DFT results

β-Si₃N₄(0001) with 6.0 NH₂/nm² and 6.0 NH/nm², band of the N-H stretch of weakly hydrogen-bonded NH2 bonded to Hf and Si (one mode per cell) at the reacting site before the step N-HfCl3* + NH3 → N-HfCl2(NH2)* + HCl (earlier: HfCl4 binds at N-H and loses Cl as HCl), supercell cross-section 1.5 nm² by r2SCAN+rVV10 → average interatomic distance in the bonds that stretch 1.026 Å, Cartesian force constant of the bonded pair projected onto the bond axis 36.2 eV/Å², H···Cl hydrogen bond distance 2.21 Å
α-cristobalite SiO2(101) with 4.9 single silanols per nm², band of the symmetric N-C stretch of CH3 bonded to N (mixed with the rock of CH3 bonded to N; one mode per cell) at the reacting site after the step O-H* + SiMe2(NMe2)2 → O-SiMe2(NMe2)* + HNMe2, 1.6 nm² cell by rev-vdW-DF2 (remark: the product may have lower forms) → average interatomic distance in the bonds that stretch 1.475 Å
(2×1) reconstruction of clean Si(001), band of the symmetric Si-H stretch of SiH2 bonded to C and Si (one mode per cell) at the reacting site after the step Si2H6(g) → Si2H5* + H* (at the two atoms of one dimer (bare Si and bare C)), supercell cross-section 2.4 nm² by r2SCAN+rVV10 (remark: the product may have lower forms) → average interatomic distance in the bonds that stretch 1.490 Å, Cartesian force constant of the bonded pair projected onto the bond axis 16.0 eV/Å²
hydroxylated α-Al2O3(0001), with 15.3 bridging OH per nm², band of the Al-O stretch of OH bonded to two Al (mixed with the motion of the slab's own bonds; one mode per cell) at the reacting site after the step O-H* + SiMe3Cl → O-SiMe3* + HCl, 1.4 nm² cell by rev-vdW-DF2 (remark: the product may have lower forms) → average interatomic distance in the bonds that stretch 1.815 Å